Simulation summary

## MgHf₂Ir₃ intermetallic in P4/mmm, no. 123
MACE-MPA-0 (machine-learned potential) results
remark: doubtful: it relaxed to a cell whose proportions differ from the given one's by over 8%
elastic constant C44: 71.77 GPa
Poisson's ratio from the Hill-averaged bulk and shear moduli: 0.401

## hafnium gold silicide (Hf₂AuSi₂) in P4/mbm, no. 127
MACE-MPA-0 (machine-learned potential) results
elastic constant C44: 117.2 GPa
highest phonon frequency at q = 0 for the cell used in the calculation: 385.3 cm⁻¹
Poisson's ratio from the Hill-averaged bulk and shear moduli: 0.344

## Mn4FeNi15 in P4/mmm
PET-OMat-S (machine-learned potential) results
elastic constant C44: 132.8 GPa
Poisson's ratio from the Hill-averaged bulk and shear moduli: 0.278

## Hf6VCN6 in I4/mmm
PET-OMAD-S (machine-learned potential) results
elastic constant C44: 117.0 GPa
Poisson's ratio from the Hill-averaged bulk and shear moduli: 0.240

## V4Co5 in I4/mmm
MEAM (force field) results
elastic constant C44: 70.69 GPa
Poisson's ratio from the Hill-averaged bulk and shear moduli: 0.354
longitudinal wave speed cL in a polycrystal: 5.640 km/s
transverse elastic wave velocity in the polycrystal: 2.684 km/s
θD from elastic constants: 396.0 K

## Au₂AgCuIn intermetallic in R3m, no. 160
PET-MAD-S 1.6 (machine-learned potential) results
elastic constant C44: 32.28 GPa
Poisson's ratio from the Hill-averaged bulk and shear moduli: 0.425
longitudinal wave speed cL in a polycrystal: 3.061 km/s
transverse elastic wave velocity in the polycrystal: 1.104 km/s
θD from elastic constants: 143.7 K

## Fe2PtNi in I4/mmm
EAM (force field) results
elastic constant C44: 88.77 GPa
Poisson's ratio from the Hill-averaged bulk and shear moduli: 0.380
longitudinal wave speed cL in a polycrystal: 4.260 km/s
transverse elastic wave velocity in the polycrystal: 1.874 km/s
θD from elastic constants: 276.8 K

## calcium lanthanum selenide (CaLaSe₂) in P4/mmm, no. 123
SevenNet-0 (machine-learned potential) results
elastic constant C44: 11.88 GPa
Poisson's ratio from the Hill-averaged bulk and shear moduli: 0.330